Within ωB97M-V//r2SCAN+rVV10, AlMe2(OiPr) adsorbed on β-Si3N4(0001) with 6.0 F and 6.0 NH per nm² (non-dissociative adsorption, θ = 0.67 nm⁻²) (remark: not checked against measurements; counts from the monomer, though the vapour can be largely dimers; at best metastable, as a reacted form is lower in r2SCAN+rVV10) is found to have an adsorption energy, negative when adsorption is favourable of -0.98 eV.

Ta(NtBu)(NEt2)3 adsorbed on fluorinated α-Al2O3(0001), with 15.3 bridging F per nm² (non-dissociative adsorption, θ = 0.73 nm⁻²) was studied in RPBE-D3//r2SCAN+rVV10 (remark: not checked against measurements), where its adsorption energy, negative when adsorption is favourable equals -0.89 eV.

TaBr5 adsorbed on α-cristobalite SiO2(101) with 4.9 single silanols per nm² (coverage 0.61 per nm², intact) was studied in ωB97M-V//r2SCAN+rVV10 (remark: the same calculation in r2SCAN+rVV10 missed its lab check), where its adsorption energy, negative when adsorption is favourable equals -1.19 eV.

PH3 on Si(100)-(2×1) where every dimer carries one OH on one atom and one H on the other, the OH always on the same side of the row (non-dissociative adsorption, θ = 0.85 nm⁻²) was studied in CCSD(T)-corrected RPA+rSE//r2SCAN+rVV10 (remark: not checked against measurements), where its adsorption energy, negative when adsorption is favourable equals -0.31 eV.

Hf(NEt2)4 adsorbed on Si0.5Ge0.5(100)-(2×1), with one H on each dimer atom (non-dissociative adsorption, θ = 0.41 nm⁻²) was studied in RPBE-D3//r2SCAN+rVV10 (remark: not checked against measurements; one random arrangement of the alloy), where its adsorption energy, negative when adsorption is favourable equals -0.71 eV.

Within RPBE//rev-vdW-DF2, NH3 on the Mo/Si-terminated (110) surface of tetragonal MoSi2 (remark: the same calculation in rev-vdW-DF2 missed its lab check) is found to have a surface binding energy of the adsorbate, Eb (negative if bound) of -0.71 eV.

Within r2SCAN+rVV10, MeNH2 adsorbed on bare monoclinic ZrO2(-111) (non-dissociative adsorption, θ = 0.75 nm⁻²) is found to have an adsorption energy, negative when adsorption is favourable of -1.49 eV.

NO coadsorbed with EtCp on Ru(0001) (EtCp preadsorbed at 1.9 nm⁻²) (lateral cell area: 1.59 nm²) was studied in optB88-vdW//rev-vdW-DF2 (remark: the same calculation in rev-vdW-DF2 missed its lab check on clean surfaces), where its surface binding energy of the adsorbate, Eb (negative if bound) equals -2.97 eV.

Pt(MeCp)Me3 adsorbed on bare monoclinic HfO2(-111) (coverage 0.76 per nm², intact) was studied in ωB97M-V//r2SCAN+rVV10 (remark: not checked against measurements), where its adsorption energy, negative when adsorption is favourable equals -1.20 eV.

SiCl2/Ge(100)-p(2×2), clean surface with buckled dimers (non-dissociative adsorption, θ = 0.78 nm⁻²) was studied in r2SCAN+rVV10 (remark: this method missed its lab check), where its adsorption energy, negative when adsorption is favourable equals -2.26 eV.

Within ωB97M-V//r2SCAN+rVV10, AlMe2Cl adsorbed on GaN(10-10), with one NH2 on each top Ga and one H on each top N (non-dissociative adsorption, θ = 1.01 nm⁻²) (remark: not checked against measurements; counts from the monomer, though the vapour can be largely dimers) is found to have an adsorption energy, negative when adsorption is favourable of -1.99 eV.

Mo(321) with adsorbed CH3NH2 was studied in rev-vdW-DF2 (remark: this method missed its lab check), where its surface binding energy of the adsorbate, Eb (negative if bound) equals -1.36 eV and its formation energy (gas-phase references: CH4, NH3, H2) equals -0.33 eV.